First-principles data

* hexagonal GdPdHg (space group P-62m): r2SCAN volume 21.8 Å³ per atom